r²SCAN+rVV10//rev-vdW-DF2 run on CH₃OH* → CH₃* + OH* on Mo(110) (remark: the same calculation in rev-vdW-DF2 missed its lab check; a lower path, on which other bonds change too, may exist) finished: forward barrier Ea,fwd, referenced to the adsorbed reactant = 1.15 eV, apparent activation energy relative to the gas-phase reactant = 0.19 eV
rev-vdW-DF2 run on SiClI₃* dissociation to SiI₃* + Cl* on Si-terminated PtSi(011) (cell axes ordered b < a < c) (remark: this method missed its lab check; a pose with a barely broken bond is lower; the path may rise further; it probably has a faster way to split; only an estimate, as no saddle converged) finished: forward barrier Ea,fwd, referenced to the adsorbed reactant = 0.02 eV
optB88-vdW//rev-vdW-DF2 run on CH₂CHCHCCHCH* → CHCHCCHCH* + CH₂* on Cu(111) (remark: the same calculation in rev-vdW-DF2 missed its lab check; the saddle has no imaginary mode on a rigid slab) finished: forward barrier Ea,fwd, referenced to the adsorbed reactant = 1.61 eV
optB88-vdW//rev-vdW-DF2 run on the reaction Ni(CH3NC(CH3)NCH2)* → Ni* + CH3NC(CH3)NCH2* on Ni-terminated δ-Ni2Si(100) (axes b < a < c) (remark: the same calculation in rev-vdW-DF2 missed its lab check) finished: forward barrier Ea,fwd, referenced to the adsorbed reactant = 0.29 eV
rev-vdW-DF2 run on reaction Ni(iPr-dad)2* → Ni(CH3CH(CH3)NCHCHNC(CH3)CH3)(iPr-dad)* + H* on Al/Ni-terminated NiAl(110), iPr-dad: 1,4-diisopropyl-1,4-diazabutadiene (remark: this method missed its lab check) finished: forward barrier Ea,fwd, referenced to the adsorbed reactant = 0.62 eV, apparent activation energy relative to the gas-phase reactant = -0.55 eV
r²SCAN+rVV10//rev-vdW-DF2 run on CH₃CHCH_ad → CH₃CCH_ad + H_ad on TiSi₂(021) (C49 phase, Si termination, axes b > c > a) (remark: the same calculation in rev-vdW-DF2 missed its lab check) finished: forward barrier Ea,fwd, referenced to the adsorbed reactant = 1.03 eV
RPBE//rev-vdW-DF2 run on the reaction Si(CH3)2(OC(CF3)(CHC(CF3)(O)))* → hfac* + Si(CH3)2* on Ru(0001), hfac: hexafluoroacetylacetonate finished: forward barrier Ea,fwd, referenced to the adsorbed reactant = 0.37 eV
r²SCAN+rVV10//rev-vdW-DF2 run on reaction ZrCpCl2* → ZrCl2* + (Cp)* on Si-terminated ZrSi2(021) (axes c < a < b) (remark: the same calculation in rev-vdW-DF2 missed its lab check; close to its periodic image, so may depend on the cell's size; the barrier may be too low, as DFT didn't follow the whole path; a much lower path may exist) finished: forward barrier Ea,fwd, referenced to the adsorbed reactant = 2.12 eV